DFT results

According to DFT-LDA, a (001)-oriented orthorhombic cesium tetrabromoaluminate surface in Pnma (10.3 Å thick layer) (remark: doubtful: it includes the strain energy of another functional's geometry) has a surface energy of 0.08 J/m².
According to WC, the (110) surface of LaSb2 in Cmce (6.6 Å film) (remark: doubtful: it includes the strain energy of another functional's geometry) has a surface energy of 0.83 J/m².
According to PET-OMat-S (machine-learned potential), a (010)-oriented orthorhombic TiWAl4 surface in Amm2 (5.8 Å thick layer) has a surface energy of 1.70 J/m².
At the DFT (PBEsol) level, the (100) surface of WRuO4 in Cmmm (13.5 Å film) shows a surface energy of 1.42 J/m².
According to WC, a (0001)-oriented ilmenite cobalt titanate surface (4.6 Å thick layer) (remark: doubtful: it includes the strain energy of another functional's geometry) has a surface energy of 1.03 J/m².
At the r2SCAN+D4 level, the (110) surface of CdO in F-43m (7.3 Å film) (remark: doubtful: it includes the strain energy of another functional's geometry) shows a surface energy of 0.96 J/m². Experimentally, CdO (Fm-3m) has a mean surface energy of 0.5 J/m² (rough surface enthalpy from heat of dissolution of powder, heat of solution calorimetry).
According to DFT (PBEsol), a (11-20)-oriented trigonal Ti2VCN2 surface in P3m1 (5.9 Å thick layer) has a surface energy of 3.07 J/m².
At the DFT (PBE) level, a (100)-oriented MnP-type nickel monosilicide surface (7.8 Å thick layer) shows a surface energy of 2.10 J/m².
At the DFT (PBEsol) level, the (11-20) surface of Ti2CN in R-3m (7.5 Å film) shows a surface energy of 3.46 J/m².
According to DFT (PBE), a (010)-oriented rhombohedral Pb4SnSe5 surface in R-3m (4.3 Å thick layer) (remark: doubtful: it includes the strain energy of another functional's geometry) has a surface energy of 0.17 J/m².
According to MACE-MPA-0 (machine-learned potential), a (001)-oriented monoclinic hafnium titanate surface in C2/m (14.5 Å thick layer) has a surface energy of 0.85 J/m².
At the DFT (PBEsol) level, a (11-20)-oriented rhombohedral thallium bismuth selenide surface in R-3m (10.8 Å thick layer) (remark: doubtful: it includes the strain energy of another functional's geometry) shows a surface energy of 0.48 J/m².
At the DFT (PBEsol) level, a (100)-oriented orthorhombic TaWO4 surface in Cmmm (7.0 Å thick layer) shows a surface energy of 1.50 J/m².
According to SevenNet-l3i5 (machine-learned potential), a (100)-oriented tetragonal Mg5S3Te2 surface in I-4m2 (4.3 Å thick layer) has a surface energy of 0.32 J/m².
According to PBEsol+D3, a (11-20)-oriented trigonal InGaSb2 surface in P3m1 (9.1 Å thick layer) (remark: doubtful: it includes the strain energy of another functional's geometry) has a surface energy of 0.52 J/m².
At the MACE-MPA-0 (machine-learned potential) level, a (11-20)-oriented rhombohedral PdNi surface in R-3m (8.1 Å thick layer) shows a surface energy of 1.70 J/m².
At the WC level, a (11-20)-oriented rhombohedral Al2AsSb surface in R3m (4.2 Å thick layer) (remark: doubtful: it includes the strain energy of another functional's geometry) shows a surface energy of 0.55 J/m².
According to optB88-vdW, a (11-20)-oriented rhombohedral CdSnPAs surface in R3m (4.2 Å thick layer) has a surface energy of 0.45 J/m².
According to RPBE, a (100)-oriented orthorhombic tellurium trioxide surface in Pnma (10.6 Å thick layer) (remark: doubtful: it includes the strain energy of another functional's geometry) has a surface energy of 0.89 J/m².
According to PET-OMat-S (machine-learned potential), a (001)-oriented B1 cadmium selenide surface (14.3 Å thick layer) has a surface energy of 0.23 J/m².
According to DFT (PBE), a (001)-oriented rock-salt indium nitride surface (11.6 Å thick layer) (remark: doubtful: it includes the strain energy of another functional's geometry) has a surface energy of 0.67 J/m².
According to DFT (PBEsol), a (100)-oriented tetragonal SrCdSi3 surface in I4mm (4.6 Å thick layer) has a surface energy of 0.70 J/m².
At the r2SCAN+rVV10 level, a (010)-oriented orthorhombic Ni2GeSi surface in Pmc21 (16.9 Å thick layer) (remark: doubtful: it includes the strain energy of another functional's geometry) shows a surface energy of 2.44 J/m².
At the BLYP level, a (110)-oriented ThSi2-type barium digermanide surface (8.3 Å thick layer) (remark: doubtful: it includes the strain energy of another functional's geometry) shows a surface energy of 0.32 J/m².
At the DFT-LDA level, the (100) surface of RuNiGe2 in P21 (4.8 Å film) (remark: doubtful: it includes the strain energy of another functional's geometry) shows a surface energy of 1.86 J/m².
According to DFT (PBE), the (10-10) surface of wurtzite AlN in P63mc (10.8 Å film) (remark: doubtful: it includes the strain energy of another functional's geometry) has a surface energy of 2.20 J/m².
At the r2SCAN meta-GGA level, a (100)-oriented monoclinic WTi5C6 surface in C2/m (12.8 Å thick layer) shows a surface energy of 1.78 J/m².
According to DFT-LDA, a (100)-oriented orthorhombic zinc silicon nitride surface (7.9 Å thick layer) (remark: doubtful: it includes the strain energy of another functional's geometry) has a surface energy of 2.42 J/m².
According to r2SCAN+rVV10, a (0001)-oriented β-silicon nitride surface in P63/m (7.3 Å thick layer) (remark: doubtful: it includes the strain energy of another functional's geometry) has a surface energy of 3.20 J/m². Measurements on Si3N4 (phase not stated) find a mean surface energy of 1.8 J/m² (powder, clean, not oxidised).
At the PW91 level, a (11-20)-oriented rhombohedral C3Si surface in R3m (5.7 Å thick layer) (remark: doubtful: it includes the strain energy of another functional's geometry) shows a surface energy of 1.53 J/m².
According to RPBE, a (110)-oriented tetragonal Zr2CN surface in P4/mmm (9.3 Å thick layer) (remark: doubtful: it includes the strain energy of another functional's geometry) has a surface energy of 1.20 J/m².
At the MEAM (force field) level, a (110)-oriented palladium surface (21.9 Å thick layer) shows a surface energy of 1.73 J/m². In the lab, Pd (fcc, Fm-3m) shows a mean surface energy of 2.1 J/m².